Calculated properties

TiI4 on CH3CH(CH2)CH3-covered, Al-terminated Al3Ti(110) (CH3CH(CH2)CH3 coverage 3.6 nm⁻²), surface cell area 1.4 nm² by rev-vdW-DF2 (remark: a rough estimate, and no saddle; the path's top lies elsewhere) -> energy barrier for the molecule to penetrate the adlayer, relative to the gas phase 0.96 eV
Ti(CH3CH(CH3)O)4 adsorbed on Si-terminated C54-TiSi2(111) precovered with 4.4 I per nm², surface cell area 1.82 nm² by rev-vdW-DF2 (remark: a rough estimate, and no saddle; the path's top lies elsewhere) -> energy barrier for the molecule to penetrate the adlayer, relative to the gas phase 1.07 eV
Al(C2H5)3 adsorbed on Al-terminated RuAl(100) precovered with 2.5 Me-amd per nm², 1.61 nm² cell, Me-amd: N,N'-dimethylacetamidinate by r2SCAN+rVV10//rev-vdW-DF2 (remark: a rough estimate, and no saddle; the path's top lies elsewhere) -> energy barrier for the molecule to penetrate the adlayer, relative to the gas phase 0.25 eV
SiH2Cl2 adsorbed on Si-terminated NbSi2(10-12) precovered with 3.9 N(CH3)2 per nm², 1.53 nm² cell by r2SCAN+rVV10//rev-vdW-DF2 (remark: a rough estimate, and no saddle; the path's top lies elsewhere) -> energy barrier for the molecule to penetrate the adlayer, relative to the gas phase 0.21 eV
Ti(N(CH3)2)2Cl2 adsorbed on Al-terminated γ-TiAl(110) precovered with 3.7 N(CH3)2 per nm², surface cell area 1.37 nm² by optB88-vdW//rev-vdW-DF2 (remark: a rough estimate, and no saddle) -> energy barrier for the molecule to penetrate the adlayer, relative to the gas phase 0.49 eV
Pt(CH3)2(CO)2 adsorbed on Si-terminated PtSi(011) (axes b < a < c) with 5.7 I per nm² adsorbed beforehand, surface cell area 1.58 nm² by r2SCAN+rVV10//rev-vdW-DF2 (remark: a rough estimate, and no saddle) -> energy barrier for the molecule to penetrate the adlayer, relative to the gas phase 0.99 eV
MoO2Br2 on Si-terminated tetragonal MoSi2(112) with 6.5 preadsorbed Br atoms per nm², surface cell area 1.24 nm² by r2SCAN+rVV10//rev-vdW-DF2 (remark: the layer has a lower arrangement that the search missed; a rough estimate, and no saddle) -> energy barrier for the molecule to penetrate the adlayer, relative to the gas phase 0.23 eV